DFT results

Calculations on ordered Ge0.5Si0.5O2(001) surface in P21 (7.0 Å film) with RPBE yield an IP of 7.91 eV.